First-principles data

Formula, Symmetry, Case, Method, Remark, Result, experimental value
[Ru(NH3)5(H2O)]²⁺ complex in water, -, "octahedral structure, 2S + 1 = 1", ωB97M-V/SMD//B3LYP-D4 with no outer waters, -, lowest Wiberg bond order from Ru to ammonia 0.36; highest Wiberg bond order from Ru to ammonia 0.42; Ru–OH2 Wiberg bond index 0.23, -
non-crystalline In–Ga–Zn oxide with [In]:[Ga]:[Zn] = 1:2:1, -, "Ga atom (bonded to 4 O; 3.78 Å from the defect) at interstitial H (charge +1; as a hydroxyl; nearest metals Zn at 2.4 Å, Ga at 2.4 Å, In at 2.4 Å, Ga at 2.8 Å and In at 2.8 Å)", HSE06 on r2SCAN geometries, such values missed their lab check; a learned potential made the glass, C_Q(⁷¹Ga) 5.3 MHz, -
solid Mo(C11H19N2)O2Cl (C11H19N2 has SMILES CC(C)(C)c1cc(C(C)(C)C)[n-]n1), -, "molecular crystal, space group Cc, 4 formula units per primitive cell", rev-vdW-DF2, -, average Mo-O bond distance 1.710 angstrom; average Mo-Cl bond distance 2.306 angstrom; average Mo-N bond distance 2.075 angstrom; nearest O–N distance between neighboring molecules 2.76 angstrom; shortest intermolecular H···H distance 2.11 angstrom; nearest O–H distance between neighboring molecules 2.46 angstrom, -
bilayer of H-WSTe (Te-W-S from the bottom) on WSe2 sliding from AbA BcB to AbA CaC stacking, -, "stacking listed bottom to top, anions in uppercase, layers strained to a common in-plane lattice constant", rev-vdW-DF2, not checked against measurements, "lattice parameter a 3.322 angstrom; change in the electrostatic potential jump, upper minus lower vacuum 75.3 mV; out-of-plane 2D switchable polarisation (magnitude of ΔPz/2) 0.333 pC/m", -
wurtzite AlN co-doped with Mg (4.17% of cation sites) and V (2.08% of cation sites), -, "cell and ions relaxed to zero stress, single Al45Mg2VN48 SQS cell", r2SCAN+rVV10, -, cell volume per cation 20.95 Å3; ratio of lattice constants c/a 1.598; internal parameter u averaged over the cell 0.3823, -
isolated neutral Li–Ba atom pair, -, "lowest-energy state found, zero impact parameter, as a function of c.m. collision energy", scalar-relativistic Hartree-Fock, not checked against measurements, internuclear separation at closest approach for E = 1 eV 2.522 angstrom; internuclear separation at closest approach for E = 3 eV 1.940 angstrom; internuclear separation at closest approach for E = 10 eV 1.494 angstrom; internuclear separation at closest approach for E = 30 eV 1.153 angstrom; internuclear separation at closest approach for E = 100 eV 0.806 angstrom; internuclear separation at closest approach for E = 300 eV 0.562 angstrom, -
polar orthorhombic (space group No. 29) Hf0.5Zr0.5O2 co-substituted with Al (12.5% of cation sites) and Ce (6.25% of cation sites) plus compensating O-site vacancies (3.12% of O sites), -, "cell relaxed to zero stress, single Hf13Zr13Al4Ce2O62 SQS, all units switched together through Pbcm, oxygen penetrating the cation planes", LDA, the same calculation in r2SCAN+rVV10 missed its lab check; real films switch at far lower fields, "intrinsic coercive field from the maximum slope of the switching path, forward 17.2 MV/cm; intrinsic Ec from the steepest slope of the path (backward) 16.9 MV/cm", -
PtHg2, P4/mmm, -, r2SCAN, the lattice has imaginary phonons at 295 K in one or more functionals, cell length a 4.766 angstrom; lattice parameter c 2.951 angstrom, "a = 4.68, c = 2.91 Å"
"atomic N adsorbed on Si0.5Ge0.5(100)-(2×1), with one H on each dimer atom", -, "coverage 0.82 per nm², reacted: NH (with H from the surface, on Si)", RPBE-D3//r2SCAN+rVV10, not checked against measurements; one random arrangement of the alloy; other products may be lower, reactive adsorption energy relative to the gas-phase molecule (negative = exothermic) -4.51 eV, -
"polar o-HfO2 (101) (bulk Pmn2_1, free-standing slab, 2 cation layers)", -, "indexing cell: 3.4 × 5.1 × 3.8 Å, surfaces: bare, face naming: by as-cut polarization", LDA on r2SCAN+rVV10 geometries, "not checked against measurements; the film left that phase as it relaxed, and what it became depends on the search", slab energy in excess of the bulk crystal divided by the total area of both surfaces 1.588 J/m²; energy above the bulk monoclinic (P21/c) polymorph 1396.0 meV per cation; E_vac at the face with positive polarisation charge referenced to E_vac at the face with negative polarisation charge 0.00 eV, -
dissociation of adsorbed CH3CH(CH3)NCHCNCH(CH3)CH3 into CH3CH(CH3)NCHCNC(CH3)CH3* and H* on Si-terminated NiSi2(111), -, -, RPBE//rev-vdW-DF2, -, activation energy (Ea) relative to the adsorbed reactant state 0.74 eV, -
the gas-phase dissociative ionization e⁻ + HfMe → Hf + CH3⁺ + 2 e⁻, -, -, ωB97M-V//ωB97X-D3(BJ), not checked against measurements; an atom's spin-orbit lowering may be too small, thermodynamic threshold energy at 0 K 12.71 eV, -
"CoAl(001)/BaTiO3(001)/CoAl(001) capacitor (P4mm film, Co-terminated electrodes) under short-circuit boundary conditions", -, "17 cation planes thick, ending in TiO2, CsCl-type CoAl strained to fit the film, abrupt single-domain model, at the interface that the polarization points away from", r2SCAN+rVV10, not checked against measurements, "interfacial Ti–Al contact density (Ti in the film, Al in the electrode) 6.4 per nm²; length of the shortest contact between titanium in the film and aluminum in the electrode 3.28 angstrom; average contact length d_avg from titanium in the film to aluminum in the electrode 3.28 angstrom", -
GaN capped with Si3N4 on its polar surfaces, -, Si atom (bonded to 4 N at 1.69 to 1.81 Å; 2.9 Å from the defect's centre; 3.2 Å into the amorphous Si3N4 from the interface at the N face (000-1) of GaN) at an N vacancy (charge +1; 5.5 Å into the amorphous Si3N4 from the interface at the Ga face (0001) of GaN) in a stack, HSE06 ΔSCF, atoms' shifts narrowly missed their lab check; one small model of the interface; the frozen core made Si's shifts 12% too large in test molecules, Si 2p core-level shift relative to the same atom in the defect-free structure 0.70 eV, -
silicon, -, "vacancy complexed with an interstitial fluorine atom (V(Si)–F(i)), μ_tot(q = 0) = 1 μB, μ_tot(q = -1) = 2 μB", r2SCAN, the spin is unsure; such energies were too low in their lab check, vertical photoionisation energy for electron release from charge state -1 0.20 eV; vertical emission energy for radiative hole capture at charge state -1 0.58 eV, -
"splitting of surface-bound SiI3OC(CH3)(CHC(CH3)(O)) into surface-bound acac and SiI3 fragments on the RhSi(011) slab terminated by silicon (structure type MnP, cell edges b < a < c)", -, acac: acetylacetonate, harmonic transition-state theory on RPBE//rev-vdW-DF2, "only an estimate, as no saddle converged; a reactant or product has no intact minimum; further bonds break past the saddle", log10 of the reactive uptake coefficient per gas-surface collision at T = 300 °C -8.4, -
β-Si3N4(0001) with 6.0 NH2 and 6.0 NH per nm², -, "band of the Si-N stretch of NH2 bonded to Si (mixed with the motion of the slab's own bonds; 3 modes per cell) at the reacting site before the step N-H* + MoCl5 → N-MoCl4* + HCl, 1.5 nm² cell", rev-vdW-DF2, not checked against measurements, per-cell infrared absorption intensity for light polarized normal to the surface 57 km/mol, -
tungsten carbide, P-6m2, "cobalt diffusing by the vacancy mechanism, substitutional on the C site, paired with V_C", r2SCAN, not checked against measurements; activation energies built on it missed their lab check, "activation energy for migration within the (001) plane 3.58 eV; upper bound on the migration barrier for three-dimensional diffusion 4.81 eV; E_saddle,max (solute hops) − E_min (solute–vacancy pair) 3.58 eV", -
180° domain boundary on (21-30) in wurtzite CuI, -, "IDB* structure, kink-kink separation 2.5 cells, kink-mediated wall motion using the existing kinks", r2SCAN+rVV10, this method missed its lab check, excess thickness due to the domain wall -13 pm, -
gas-phase dissociative ionization e⁻ + HfCpMe2 → HfMe2 + Cp⁺ + 2 e⁻, -, -, CCSD(T)//ωB97X-D3(BJ), not checked against measurements; the spin-orbit correction may lower a closed shell slightly too much, thermodynamic threshold energy at 0 K 12.77 eV, -
"SiO2(101) (α-cristobalite, 4.9 Si-H/nm²)", -, "reaction Ru(tmm)(CO)3 → Ru(tmm)(CO)2* + CO (Ru(tmm)(CO)3 = tricarbonyl(trimethylenemethane)ruthenium), slab cell with a surface area of 1.63 nm²", r2SCAN+rVV10, this method missed its lab check on barriers; a higher saddle may lie on the way, transition-state energy relative to the adsorbed state 1.89 eV; energy of the transition state with respect to the separated reactants 1.47 eV, -
titanium trialuminide, I4/mmm, "C bound to the Al vacancy, energetically preferred site on the Al sublattice", RPBE on rescaled r2SCAN geometries, not checked against measurements, log₁₀ cv for 50% C trapping at 100 °C (cv in vacancies per host atom) -7.6; log₁₀ cv for 50% C trapping at 400 °C (cv in vacancies per host atom) -4.6; log₁₀ cv for 50% C trapping at 800 °C (cv in vacancies per host atom) -3.3, -
isolated neutral La–Bi atom pair, -, "lowest-energy state found, with respect to the isolated atoms", scalar-relativistic LDA, "not checked against measurements; lacks spin-orbit coupling, which matters here", energy relative to the separated atoms at R = 2 Å 5.932 eV; energy relative to the separated atoms at R = 2.2 Å 0.361 eV; energy relative to the separated atoms at R = 2.4 Å -2.504 eV; energy relative to the separated atoms at R = 2.6 Å -3.646 eV, -
V_O-2H complex in a-GaZnO with Ga:Zn = 2:1, -, averaged across sites, HSE06 (relaxed in HSE06), a learned potential made the glass; not checked against measurements; the RPA puts such levels lower in energy, "(0/+2) defect level below the bottom of the conduction band 0.09 eV; energy separation EC − ET for the +2/0 transition, each charge state having made any downhill hop 0.14 eV", -
Be-doped rocksalt AlN with 6.25% cation substitution and charge-compensating vacancies on 2.08% of the nitrogen sites, -, "cell and ions relaxed to zero stress, single Al45Be3N47 SQS cell", r2SCAN+rVV10, not checked against measurements, cell length a 4.029 angstrom, -
gas-phase dissociation YCl2(OMe) → YCl(OMe) + Cl, -, -, r2SCAN-D4//ωB97X-D3(BJ), not checked against measurements, bond dissociation energy at 0 K 5.30 eV, -
clean (110)-oriented RuAl surface, -, "Br atom (bonded to 2 Ru and Al of the surface; one of 2 alike) of reacted SiBr4 (split into BrSi (on Ru), 2 × Br (on Al and Ru) and Br (on Ru)), adsorbed at a surface density of 1.00 × 10¹⁴ per cm²", r2SCAN on r2SCAN+rVV10 geometries, other products may be lower, "Bader atomic charge q(Br) in the electronic ground state -0.45 e; net Bader charge of the core-ionized bromine atom, core-hole charge included -0.01 e; adsorbate Bader electron gain in the core-hole state (overstates charge transfer) 0.67", -
sinoite (disilicon dinitride oxide), -, "oxygen–silicon divacancy (V(O)–V(Si)), charge -3, spin 1/2, about C1 symmetry, nucleus: O with 2 Si at 1.63 Å, 3.75 Å from the atom with the most spin", PBEsol on HSE06 geometries, -, ¹⁷O isotropic hyperfine coupling constant -5.77 MHz; ¹⁷O axial hyperfine parameter b with A∥ = a + 2b -0.39 MHz; ¹⁷O quadrupolar coupling constant CQ -5.18 MHz; spin density integrated over the atom's Voronoi cell 0.003 electrons, -
"InGaZnO4 (amorphous, bare surface)", -, "In atom (in C6H15InN; bonded to 2 C and N, and to O of the surface) of reacted (3-dimethylaminopropyl)dimethylindium (split into C6H15InN (on O) and CH3 (on In)), adsorbed at a surface density of 0.86 × 10¹⁴ per cm²", PBEsol ΔSCF on r2SCAN+rVV10 geometries, "its lab check passed, but had no case like this; one small patch, and a learned potential made the glass; other products may be lower", In 3d5/2 binding energy shift relative to the substrate peak 0.06 eV, -
tetragonal P42/nmc HfO2 with Sn substituting 37.5% of the cations, -, "cell and ions relaxed to zero stress, single Hf20Sn12O64 SQS cell", r2SCAN+rVV10, "the tetragonal cell is distorted, and is tetragonal only on average", "average dynamical charge of Sn, Born (transverse) 4.38 e; average dynamical charge of Hf, Born (transverse) 5.17 e; average dynamical charge of O, Born (transverse) -2.44 e", -
gas-phase reaction TiF4(OH2) → TiF4 + H2O, -, -, PBE0-D3(BJ), not checked against measurements, ΔH_diss(298 K) of the bond 43.4 kJ/mol; reaction entropy at 298 K and 1 bar 117 J/(mol K), -
Pd5AgP, P4/mmm, -, HSE06, not checked against measurements, "product of bulk resistivity and electron mean free path for current along a, with constant mean free path 14.0 ×10⁻¹⁶ Ω m²; ρ₀λ product along c (constant mean free path approximation) 12.7 ×10⁻¹⁶ Ω m²; direction-averaged ρ₀λ product (constant mean free path approximation) 13.5 ×10⁻¹⁶ Ω m²", -